A neutral Se-on-Hg antisite (next to 4 Te) in Hg2SeTe [R3m] (32-atom cell, from the pure elements) was studied in TM (remark: doubtful: it includes the strain energy of another functional's geometry), where its formation enthalpy equals 0.76 eV.
orthorhombic Be1 Cd2 Se1 Te2(010) surface [Imm2, orthorhombic] (8.5 Å thin film) was studied in HSE06, where its electron affinity (EA) equals 3.48 eV.
Within r²SCAN, hexagonal Ge1 Ta1 V1 [P-62m, hexagonal] is found to have a density ρ of 10.96 g/cm3, an average nearest-neighbor distance of 2.558 Å, a unit-cell edge length a of 6.792 Å, a lattice parameter c of 3.466 Å and a mean separation ⟨d⟩ between vanadium and its 12 closest neighbors of 2.810 Å.
monoclinic Au3 La2 Pd2(001) surface [C2/m, monoclinic] (20.1 Å thin film) was studied in PBEsol, where its E_surf equals 1.29 J m-2.
Within PBEsol, a neutral Ca-on-Ti antisite (site 2 of 2) in tetragonal Ca1 O6 Pb1 Ti2 [P4mm, tetragonal] (40-site supercell) (remark: doubtful) is found to have a total magnetic moment per cell of 0.384 μB and a maximum spin magnetic moment on a single atom of 0.050 μB.
Within HSE06, orthorhombic Bi1 Hf1 Zr1(010) surface [Pnma, orthorhombic] (7.8 Å thin film) is found to have an average DOS within approximately ±0.2 eV of the Fermi level of 0.749 states/eV per atom.
cubic Ag2 La1 Y1 [Fm-3m, cubic] was studied in r2SCAN+SOC, where its average DOS within approximately ±0.2 eV of the Fermi level equals 0.685 states/eV per atom and its mean Fermi speed equals 4.016 10⁵ m/s.
tetragonal In2 Sn1 Sr1 Zn1(100) surface [I4mm, tetragonal] (4.7 Å thin film) was studied in HSE06 (remark: doubtful: it includes the strain energy of another functional's geometry), where its E_surf equals 0.57 J m-2.
The (010) surface of Ga5PAs2Sb2 [Cm] (8.2 Å film) was studied in r²SCAN, where its VBM depth below vacuum equals 5.08 eV.
tetragonal Ga1 I4 Na3(100) surface [I4/mmm, tetragonal] (9.6 Å thin film) was studied in HSE12, where its calculated minimum direct band gap equals 3.378 eV.
Within r²SCAN, the (110) surface of Fe2CoGe [F-43m] (6.0 Å film) is found to have an E_surf of 1.86 J m-2.
Within HSE06, monoclinic C1 Ge3 Si4 [Cm, monoclinic] is found to have a formation energy from the elements of 0.26 eV atom⁻¹.
Within MS0, tetragonal Ga2 Ir1 La1 Pd1(100) surface [P4/nmm, tetragonal] (6.4 Å thin film) (remark: doubtful) is found to have an average DOS within approximately ±0.2 eV of the Fermi level of 0.543 states/eV per atom.
C substituting for N (next to 1 Al and 3 Ga) in Ga3AlN4 [Pmm2] (1 in 16) was studied in PBEsol (remark: doubtful), where its total magnetic moment per cell equals 0.344 μB and its maximum spin magnetic moment on a single atom equals 0.100 μB.
A neutral B interstitial in Cu14AlSn [Amm2] (48-atom cell, from the pure elements) was studied in HSE06 (remark: doubtful: it includes the strain energy of another functional's geometry), where its formation enthalpy equals 2.17 eV.
tetragonal Ir1 O4 Rb4(100) surface [I4/m, tetragonal] (12.2 Å thin film) was studied in HLE16 (remark: not the ground state), where its magnetic moment per atom equals 0.33 μ_B/atom.
Within HSE06, monoclinic Li1 Na1 Pb2 S3 [Cm, monoclinic] is found to have a Voigt–Reuss–Hill shear modulus of 15.40 GPa, an E_Hill of 37.84 GPa, a Poisson's ratio from the Hill-averaged bulk and shear moduli of 0.229, an isotropic aggregate V_P of 2.998 km/s, an isotropic aggregate V_S of 1.778 km/s and an elastic Debye temperature θ_D of 197.1 K.
tetragonal Hf1 Mo1 N1(100) surface [P4/nmm, tetragonal] (9.5 Å thin film) was studied in r²SCAN, where its E_surf equals 3.21 J m-2.
Within r²SCAN, S replacing Cl in tetragonal Ag1 Au1 Br4 Cl2 Cs2 [I4/mmm, tetragonal] (1/8 substitution) is found to have a substitution energy E_sub of 2.74 eV.
orthorhombic Cr1 N2 W1 [Pmm2, orthorhombic] ((001) biaxial strain ε = -1.6% (a {10-10} plane of the underlying hexagonal structure)) was studied in PBEsol, where its unit-cell edge length a equals 2.694 Å, its b lattice parameter equals 2.727 Å and its lattice parameter c equals 4.821 Å.
Within DSH, As replacing Sb in trigonal Be1 H1 Sb1 Sr1 [P3m1, trigonal] (1/9 substitution) is found to have a calculated maximum gap around the Fermi energy of 2.114 eV and a calculated energy of the lowest unoccupied state relative to the highest occupied state of 2.114 eV.
Within PBEsol, monoclinic Ga4 Ir1 Pt1 Sr2 [Pm, monoclinic] is found to have an average DOS within approximately ±0.4 eV of the Fermi level of 0.466 states/eV per atom.
monoclinic Ag2 Ga1 Y8(110) surface [C2/m, monoclinic] (9.8 Å thin film) was studied in PBEsol, where its calculated bandgap equals 0.00 eV.
Within PBEsol, Pb replacing Al (site 4 of 4) in monoclinic Al5 Mn1 [P2_1/m, monoclinic] (1/30 substitution) is found to have an average DOS within approximately ±0.4 eV of the Fermi level of 0.516 states/eV per atom.
Within r²SCAN, a neutral As-on-N antisite (site 2 of 3) in In6N5As [Cm] (36-atom cell) is found to have a mean outward NN displacement Δr around the defect of 0.323 Å and a maximum host-atom displacement of 0.389 Å.
Within LDA, triclinic Br2 Pb3 Se1 Te1 [P-1, triclinic] is found to have a CBM effective mass of 0.25 m₀.
Measurements on NpS (Fm-3m) find an ordered moment of 0.9 μB (NaCl type, for Np). Within HISS, B1 neptunium monosulfide is found to have a maximum spin magnetic moment on a single atom of 3.006 μB.
Within LDA, a neutral Ca interstitial in rhombohedral Bi1 Ca2 O6 Sn1 [R3, rhombohedral] (30-atom cell, chemical potentials of the pure elements) (remark: doubtful: it includes the strain energy of another functional's geometry) is found to have a formation enthalpy of -3.90 eV.
monoclinic C3 Mo2 V2 [C2/m, monoclinic] was studied in mBEEF, where its average DOS within approximately ±0.2 eV of the Fermi level equals 0.499 states/eV per atom.
Within r2SCAN+SOC, hexagonal Al2 Rh1(10-10) surface [P-62m, hexagonal] (6.1 Å thin film) is found to have a calculated bandgap of 0.00 eV.
Within r²SCAN, a neutral As monovacancy (4-fold site) in tetragonal As3 Ge1 Pd4 Sr2 [P-4m2, tetragonal] (30-atom cell, chemical potentials of the pure elements) is found to have a formation enthalpy of 1.34 eV.
A neutral Si-on-Cu antisite (next to 8 Cu and 2 Si) in triclinic Ca1 Cu11 Si1 [P-1, triclinic] (26-atom cell, chemical potentials of the pure elements) was studied in r²SCAN, where its formation enthalpy equals 0.14 eV.